Within r2SCAN-D4/SMD//B3LYP-D4, water attack facilitated by H$_2$SO$_4$(aq) on the SiN_x model cluster Si(NHSiH$_3$)$_3$-NH$_2$ with rupture of the Si–N bond (3 additional explicit water molecules, 1 M preassociated etchant, associative pathway) (remark: this method missed its lab check) is found to have a Gibbs free energy of the reactant complex relative to the separated reactants at 25 °C of -24.9 kJ mol⁻¹, a ΔG$_{TS1}$ relative to the sum of the isolated reactants (Si–O bond making, T = 25 °C) of 12.4 kJ mol⁻¹, a ΔG of the first intermediate (adduct) vs. separated reactants at 25 °C of -2.8 kJ mol⁻¹, a ΔG of TS2 vs. separated reactants (H transfer, 25 °C) of 3.6 kJ mol⁻¹, a Gibbs free energy of the second intermediate (adduct) relative to the separated reactants at 25 °C of -3.2 kJ mol⁻¹ and a Gibbs free energy of the third intermediate (adduct) relative to the separated reactants at 25 °C of -42.9 kJ mol⁻¹. Within ωB97M-V/SMD//B3LYP-D4, H$_3$O⁺-mediated Si–O bond hydrolysis in Si(OH)$_3$–OSiH$_3$ (SiO$_2$ cluster model) in aqueous solution (with 2 extra explicit water molecules and 1 M etchant, via an associative route) (remark: this method missed its lab check; probably too high, as the hydronium must stay beside the bond) is found to have a Gibbs free energy of the reactant complex relative to the separated reactants at 25 °C of 24.9 kJ mol⁻¹, a relative Gibbs energy of TS1 (Si-O bond forming and H transfer, 25 °C, separated reactants taken as zero) of 77.6 kJ mol⁻¹, a ΔG(separated reactants → intermediate adduct) at 25 °C of 72.1 kJ mol⁻¹, a Gibbs free energy of TS2 (Si–O bond cleavage with H transfer) relative to the separated reactants at 25 °C of 79.6 kJ mol⁻¹ and a free energy of the product complex with respect to the isolated reactants at 25 °C of 48.2 kJ mol⁻¹. the aqueous cleavage of the Si-H bond of Si(OSiH3)3-H (a cluster model of silicon's native oxide) by water (helped by F⁻) (with 3 extra explicit water molecules and 1 M etchant, via an associative route) was studied in ωB97M-V/C-PCM//B3LYP-D4 (remark: this method missed its lab check), where its Gibbs free energy of the reactant complex relative to the separated reactants at 25 °C equals 47.0 kJ mol⁻¹, its relative Gibbs energy of TS1 (Si-O bond forming and H transfer, 25 °C, separated reactants taken as zero) equals 70.1 kJ mol⁻¹, its ΔG(separated reactants → intermediate adduct) at 25 °C equals 53.1 kJ mol⁻¹, its ΔG(separated reactants → TS2) for Si–H bond cleavage with transfer of H at 25 °C equals 88.7 kJ mol⁻¹ and its free energy of the product complex with respect to the isolated reactants at 25 °C equals -67.7 kJ mol⁻¹. the oxidative attack of aqueous HO$_2$⁻ on the Ge–Sn bond of the GeF$_3$–SnH$_3$ cluster model of GeSn (3 further explicit waters, etchant at 1 mol/L) was studied in r2SCAN-D4/SMD//B3LYP-D4 (remark: this method missed its lab check), where its Gibbs free energy of the reactant complex relative to the separated reactants at 25 °C equals 58.6 kJ mol⁻¹ and its free energy of the product complex with respect to the isolated reactants at 25 °C equals -416.8 kJ mol⁻¹. Si-C cleavage by HF(aq) in Si(OH)$_3$-C(SiH$_3$)$_3$ (cluster model for SiC or SiCO) (with 3 extra explicit water molecules and 1 M etchant, via an associative route) was studied in PBE0-D3(BJ)/SMD//B3LYP-D4 (remark: this method missed its lab check), where its Gibbs free energy of the reactant complex relative to the separated reactants at 25 °C equals 12.9 kJ mol⁻¹, its ΔG$_{TS1}$ relative to the sum of the isolated reactants (Si–F bond making, T = 25 °C) equals 76.3 kJ mol⁻¹, its ΔG of the first intermediate (adduct) vs. separated reactants at 25 °C equals 41.4 kJ mol⁻¹, its G(INT2) − G(separated reactants) at 25 °C (bond broken, new group on the center) equals 88.9 kJ mol⁻¹, its Gibbs free energy change at 25 °C from the separated reactants to the third transition state (3 H transfers) equals 96.7 kJ mol⁻¹ and its free energy of the product complex with respect to the isolated reactants at 25 °C equals -69.4 kJ mol⁻¹. Within r2SCAN-D4/SMD//B3LYP-D4, the Si–Cl bond-breaking reaction in water between NH$_3$ and the Si(SiH$_3$)$_3$–Cl cluster model of halogen-etched Si (with 3 extra explicit water molecules and 1 M etchant, via an associative route) (remark: this method missed its lab check) is found to have a Gibbs free energy of the reactant complex relative to the separated reactants at 25 °C of 27.0 kJ mol⁻¹, a ΔG$_{TS1}$ relative to the sum of the isolated reactants (Si–N bond making, T = 25 °C) of 45.1 kJ mol⁻¹ and a ΔG(separated reactants → intermediate adduct) at 25 °C of 10.1 kJ mol⁻¹. Within LC-ωPBE-D3(BJ)/SMD//B3LYP-D4, the aqueous cleavage of the B-O bond of B(OH)2-OSi(OH)3 (a cluster model of borosilicate glass) by water (helped by H2PO4⁻) (with 3 extra explicit water molecules and 1 M etchant, via an associative route) (remark: this method missed its lab check) is found to have a Gibbs free energy of the reactant complex relative to the separated reactants at 25 °C of 6.6 kJ mol⁻¹, a ΔG$_{TS1}$ relative to the sum of the isolated reactants (B–O bond making, T = 25 °C) of 25.1 kJ mol⁻¹, a ΔG of the first intermediate (adduct) vs. separated reactants at 25 °C of 9.5 kJ mol⁻¹, a ΔG of TS2 vs. separated reactants (H transfer, 25 °C) of 9.2 kJ mol⁻¹, a Gibbs free energy of the second intermediate (adduct) relative to the separated reactants at 25 °C of 8.7 kJ mol⁻¹ and a ΔG(TS3, B–O cleavage + H transfer) vs. separated reactants at 25 °C of 26.5 kJ mol⁻¹. Si-Si oxidation in SiH$_2$(SiH$_3$)-SiH$_3$ (Si cluster model) by aqueous H$_2$O$_2$ + HF (one-step oxidation by 1 molar preassociated etchant with 3 added explicit waters) was studied in PBE0-D3(BJ)/SMD//B3LYP-D4 (remark: this method missed its lab check), where its Gibbs free energy of the reactant complex relative to the separated reactants at 25 °C equals 26.5 kJ mol⁻¹, its Gibbs energy of the transition state relative to the separated reactants (2 Si-O bonds form, Si-Si breaks, O-O breaks and 2 H transfers, 25 °C) equals 114.5 kJ/mol and its free energy of the product complex with respect to the isolated reactants at 25 °C equals -446.1 kJ mol⁻¹. the Si–N bond-breaking reaction between H$_2$F$_3$⁻ and a cluster mimicking silicon nitride (Si(NHSiH$_3$)$_3$-NH$_2$) under aqueous conditions (with 3 extra explicit water molecules and 1 M etchant, via an associative route) was studied in LC-ωPBE-D3(BJ)/SMD//B3LYP-D4 (remark: this method missed its lab check), where its Gibbs free energy of the reactant complex relative to the separated reactants at 25 °C equals -2.7 kJ mol⁻¹, its ΔG$_{TS1}$ relative to the sum of the isolated reactants (Si–F bond making, T = 25 °C) equals 26.6 kJ mol⁻¹, its ΔG(separated reactants → intermediate adduct) at 25 °C equals -38.0 kJ mol⁻¹, its Gibbs free energy of TS2 (Si–N bond cleavage with H transfer) relative to the separated reactants at 25 °C equals -6.3 kJ mol⁻¹ and its free energy of the product complex with respect to the isolated reactants at 25 °C equals -69.8 kJ mol⁻¹. H$_3$O⁺-mediated Ga–N bond hydrolysis in Ga(OH)$_2$(H$_2$O)–NHGa(OH)$_2$(H$_2$O) (GaN cluster model) in aqueous solution (3 extra explicit H2O, [etchant] = 1 M, hydrolysis pathway) was studied in ωB97M-V/C-PCM//B3LYP-D4 (remark: this method missed its lab check; includes the metal's uptake of water; the metal may hold too few waters; forms with a further bridge, which can be much lower, were left out), where its Gibbs free energy of the reactant complex relative to the separated reactants at 25 °C equals -23.4 kJ mol⁻¹, its ΔG‡ (Ga–N cleavage, 25 °C, vs. separated reactants) equals 33.8 kJ mol⁻¹ and its free energy of the product complex with respect to the isolated reactants at 25 °C equals -51.0 kJ mol⁻¹. the aqueous cleavage of the Si-Si bond of SiH3-SiH3 (a cluster model of silicon) by HF with acetic acid (3 further explicit waters, etchant at 1 mol/L, its parts already together, direct path with no adduct) was studied in DLPNO-CCSD(T)/CBS//B3LYP-D4 plus ωB97M-V/SMD solvation (remark: this method missed its lab check), where its Gibbs free energy of the reactant complex relative to the separated reactants at 25 °C equals 31.8 kJ mol⁻¹, its ΔG(separated reactants → TS, 25 °C) for concerted Si–F formation, Si–Si cleavage and 4 H transfers equals 114.0 kJ mol⁻¹ and its free energy of the product complex with respect to the isolated reactants at 25 °C equals -56.5 kJ mol⁻¹. the aqueous cleavage of the Si-O bond of Si(OH)3-OSiH3 (a cluster model of SiO2) by HF (3 further explicit waters, etchant at 1 mol/L, associative path) was studied in r2SCAN-D4/SMD//B3LYP-D4 (remark: this method missed its lab check), where its Gibbs free energy of the reactant complex relative to the separated reactants at 25 °C equals 10.9 kJ mol⁻¹, its G$_{rel}$ of the 1st TS (Si–F formation with 2-fold H transfer, 25 °C, separated reactants as reference) equals 49.1 kJ mol⁻¹, its ΔG of the first intermediate (adduct) vs. separated reactants at 25 °C equals 26.3 kJ mol⁻¹, its Gibbs free energy of the second intermediate (adduct) relative to the separated reactants at 25 °C equals 38.9 kJ mol⁻¹ and its free energy of the product complex with respect to the isolated reactants at 25 °C equals 8.6 kJ mol⁻¹. Within r2SCAN-D4/SMD//B3LYP-D4, Ge–Si bond cleavage in GeF$_3$-SiH$_3$ (a cluster model of SiGe) by F⁻ in aqueous solution (with 3 extra explicit water molecules and 1 M etchant, via an associative route) (remark: this method missed its lab check) is found to have a Gibbs free energy of the reactant complex relative to the separated reactants at 25 °C of 37.5 kJ mol⁻¹, a ΔG of the first intermediate (adduct) vs. separated reactants at 25 °C of -21.6 kJ mol⁻¹, a ΔG(separated reactants → transition state 2) for forming the Ge–O bond at 25 °C of -10.7 kJ mol⁻¹, a Gibbs free energy of the second intermediate (adduct) relative to the separated reactants at 25 °C of -14.1 kJ mol⁻¹, a Gibbs free energy of the third transition state (Ge–Si cleavage with 2 H transfers) relative to the separated reactants at 25 °C of 113.4 kJ mol⁻¹ and a free energy of the product complex with respect to the isolated reactants at 25 °C of -43.8 kJ mol⁻¹. Si–O bond cleavage in Si(OH)$_2$F-OSiH$_3$ (a cluster model of SiO$_2$) by HF together with H$_3$O⁺ in aqueous solution (3 additional explicit water molecules, 1 M preassociated etchant, associative pathway) was studied in PBE0-D3(BJ)/SMD//B3LYP-D4 (remark: this method missed its lab check), where its Gibbs free energy of the reactant complex relative to the separated reactants at 25 °C equals 20.3 kJ mol⁻¹, its relative Gibbs energy of TS1 (Si-F bond forming and H transfer, 25 °C, separated reactants taken as zero) equals 58.4 kJ mol⁻¹, its ΔG of the first intermediate (adduct) vs. separated reactants at 25 °C equals 34.8 kJ mol⁻¹, its Gibbs free energy of the second intermediate (adduct) relative to the separated reactants at 25 °C equals 35.2 kJ mol⁻¹, its G(TS3, Si-O breaking) − ΣG(isolated reactants) at 25 °C equals 45.1 kJ mol⁻¹ and its free energy of the product complex with respect to the isolated reactants at 25 °C equals 17.4 kJ mol⁻¹. Within PBE0-D3(BJ)/SMD//B3LYP-D4, H$_3$O⁺-mediated Si–N bond hydrolysis in Si(OH)$_3$–NHCH$_3$ (SiCN cluster model) in aqueous solution (with 3 extra explicit water molecules and 1 M etchant, via an associative route) (remark: this method missed its lab check) is found to have a Gibbs free energy of the reactant complex relative to the separated reactants at 25 °C of -23.1 kJ mol⁻¹, a ΔG$_{TS1}$ relative to the sum of the isolated reactants (Si–O bond making, T = 25 °C) of -5.4 kJ mol⁻¹, a ΔG(separated reactants → intermediate adduct) at 25 °C of -15.2 kJ mol⁻¹, a Gibbs free energy of TS2 (Si–N bond cleavage with H transfer) relative to the separated reactants at 25 °C of 15.4 kJ mol⁻¹ and a free energy of the product complex with respect to the isolated reactants at 25 °C of -86.8 kJ mol⁻¹. Within DLPNO-CCSD(T)/CBS//B3LYP-D4 plus ωB97M-V/SMD solvation, the aqueous cleavage of the Si-O bond of Si(OSiH3)2F-OSiH3 (a cluster model of SiO2) by acid hydrolysis with H3O⁺ (3 further explicit waters, etchant at 1 mol/L, associative path) (remark: this method missed its lab check; probably too high, as the hydronium must stay beside the bond) is found to have a Gibbs free energy of the reactant complex relative to the separated reactants at 25 °C of 44.6 kJ mol⁻¹, a ΔG$_{TS1}$ relative to the sum of the isolated reactants (Si–O bond making, T = 25 °C) of 85.9 kJ mol⁻¹, a ΔG(separated reactants → intermediate adduct) at 25 °C of 84.9 kJ mol⁻¹, a ΔG$_{TS2}$ (Si-O breaking + 2 H transfers, T = 25 °C, relative to the free reactants) of 113.1 kJ mol⁻¹ and a free energy of the product complex with respect to the isolated reactants at 25 °C of 62.5 kJ mol⁻¹. the aqueous cleavage of the Si-O bond of Si(CH=CH2)(OH)2-OSiH3 (a cluster model of a low-k film or a silane's monolayer) by HF with H3O⁺ (3 additional explicit water molecules, 1 M preassociated etchant, associative pathway) was studied in LC-ωPBE-D3(BJ)/SMD//B3LYP-D4 (remark: this method missed its lab check), where its Gibbs free energy of the reactant complex relative to the separated reactants at 25 °C equals 20.9 kJ mol⁻¹, its relative Gibbs energy of TS1 (Si-F bond forming and H transfer, 25 °C, separated reactants taken as zero) equals 68.7 kJ mol⁻¹, its ΔG of the first intermediate (adduct) vs. separated reactants at 25 °C equals 46.8 kJ mol⁻¹, its ΔG of TS2 vs. separated reactants (H transfer, 25 °C) equals 47.1 kJ mol⁻¹, its Gibbs free energy of the second intermediate (adduct) relative to the separated reactants at 25 °C equals 43.6 kJ mol⁻¹ and its free energy of the product complex with respect to the isolated reactants at 25 °C equals 18.0 kJ mol⁻¹. the aqueous cleavage of the Si-H bond of SiHF2-H by OH⁻ (3 further explicit waters, etchant at 1 mol/L, associative path) was studied in PBE0-D3(BJ)/SMD//B3LYP-D4 (remark: this method missed its lab check), where its Gibbs free energy of the reactant complex relative to the separated reactants at 25 °C equals 32.9 kJ mol⁻¹, its ΔG of the first intermediate (adduct) vs. separated reactants at 25 °C equals -55.2 kJ mol⁻¹, its ΔG of TS2 vs. separated reactants (Si–H cleavage, 25 °C) equals 16.2 kJ mol⁻¹, its G(INT2) − G(separated reactants) at 25 °C (bond broken, new group on the center) equals 9.2 kJ mol⁻¹ and its free energy of the product complex with respect to the isolated reactants at 25 °C equals -136.2 kJ mol⁻¹. the aqueous cleavage of the Si-O bond of Si(OSiH3)(OH)2-OSiH3 (a cluster model of SiO2) by water (helped by NH4⁺) (3 further explicit waters, etchant at 1 mol/L, associative path) was studied in ωB97M-V/C-PCM//B3LYP-D4 (remark: this method missed its lab check), where its Gibbs free energy of the reactant complex relative to the separated reactants at 25 °C equals 22.2 kJ mol⁻¹, its ΔG of the first intermediate (adduct) vs. separated reactants at 25 °C equals 68.8 kJ mol⁻¹, its ΔG of TS2 vs. separated reactants (H transfer, 25 °C) equals 103.9 kJ mol⁻¹, its Gibbs free energy of the second intermediate (adduct) relative to the separated reactants at 25 °C equals 104.8 kJ mol⁻¹, its Gibbs free energy of the third intermediate (adduct) relative to the separated reactants at 25 °C equals 78.0 kJ mol⁻¹ and its ΔG(TS4) vs. separated reactants (Si–O cleavage, 25 °C) equals 80.8 kJ mol⁻¹. Within r2SCAN-D4/SMD//B3LYP-D4, the aqueous cleavage of the Ge-O bond of GeH(GeH3)2-OH (a cluster model of germanium) by HF (3 further explicit waters, etchant at 1 mol/L, associative path) (remark: this method missed its lab check) is found to have a Gibbs free energy of the reactant complex relative to the separated reactants at 25 °C of 12.4 kJ mol⁻¹, a G$_{rel}$ of the 1st TS (Ge–F formation with 4-fold H transfer, 25 °C, separated reactants as reference) of 54.7 kJ mol⁻¹, a ΔG(separated reactants → intermediate adduct) at 25 °C of 12.5 kJ mol⁻¹ and a free energy of the product complex with respect to the isolated reactants at 25 °C of 16.0 kJ mol⁻¹. Within LC-ωPBE-D3(BJ)/SMD//B3LYP-D4, the aqueous Si-Si cleavage reaction between HF and the SiH$_2$(OH)-SiH$_2$SiH$_3$ cluster model of silicon (with 3 extra explicit water molecules and 1 M etchant, via an associative route) (remark: this method missed its lab check) is found to have a Gibbs free energy of the reactant complex relative to the separated reactants at 25 °C of 21.3 kJ mol⁻¹, a relative Gibbs energy of TS1 (Si-F bond forming and H transfer, 25 °C, separated reactants taken as zero) of 59.3 kJ mol⁻¹, a ΔG of the first intermediate (adduct) vs. separated reactants at 25 °C of 51.9 kJ mol⁻¹, a Gibbs energy change from the separated reactants to transition state 2 (Si–Si bond scission) at 25 °C of 94.1 kJ mol⁻¹, a G(INT2) − G(separated reactants) at 25 °C (bond broken, new group on the center) of 80.1 kJ mol⁻¹ and a free energy of the product complex with respect to the isolated reactants at 25 °C of -82.7 kJ mol⁻¹. the Si-C bond-breaking step in wet etching of low-k SiCOH (modeled by the Si(OSiH$_3$)$_2$(OH)-CH$_3$ cluster) by HF in water (with 3 extra explicit water molecules and 1 M etchant, via an associative route) was studied in ωB97M-V/SMD//B3LYP-D4 (remark: this method missed its lab check), where its Gibbs free energy of the reactant complex relative to the separated reactants at 25 °C equals 27.0 kJ mol⁻¹, its G$_{rel}$ of the 1st TS (Si–F formation with 2-fold H transfer, 25 °C, separated reactants as reference) equals 69.5 kJ mol⁻¹, its ΔG(separated reactants → intermediate adduct) at 25 °C equals 61.7 kJ mol⁻¹, its Gibbs free energy of TS2 (Si–C bond cleavage with H transfer) relative to the separated reactants at 25 °C equals 171.7 kJ mol⁻¹ and its free energy of the product complex with respect to the isolated reactants at 25 °C equals -82.7 kJ mol⁻¹. the aqueous cleavage of the W-O bond of WO2(OH)-OWO2OH (a cluster model of WO3) by two HF (3 further explicit waters, etchant at 1 mol/L, its parts already together, a path on which the metal first binds the new group) was studied in PBE0-D3(BJ)/SMD//B3LYP-D4 (remark: this method missed its lab check; includes the metal's uptake of water; the metal may hold too few waters; forms with a further bridge, which can be much lower, were left out), where its Gibbs free energy of the reactant complex relative to the separated reactants at 25 °C equals -1.0 kJ mol⁻¹, its relative Gibbs energy of intermediate 1 (bond intact, new group other than H2O on the metal center, 25 °C, separated reactants = 0) equals -35.4 kJ mol⁻¹, its G(TS2, 3 H transfers) − G(separated reactants) at 25 °C equals 15.5 kJ mol⁻¹, its G(INT2) − G(separated reactants) at 25 °C (bond intact, new non-aqua ligand on the metal) equals 1.2 kJ mol⁻¹ and its free energy of the product complex with respect to the isolated reactants at 25 °C equals 1.1 kJ mol⁻¹. Within DLPNO-CCSD(T)/CBS//B3LYP-D4 plus ωB97M-V/SMD solvation, the aqueous oxidation of the Si-H bond of Si(BH3⁻)(SiH3)(OH)-H (a cluster model of silicon with boron) by H2O2 (one-step oxidation, [etchant] = 1 M, 3 extra explicit H2O) (remark: this method missed its lab check) is found to have a Gibbs free energy of the reactant complex relative to the separated reactants at 25 °C of 27.5 kJ mol⁻¹, a Gibbs free energy of activation relative to the separated reactants at 25 °C (Si–O and H–O forming, Si–H and O–O breaking, 4 H transferred) of 126.5 kJ mol⁻¹ and a free energy of the product complex with respect to the isolated reactants at 25 °C of -426.1 kJ mol⁻¹.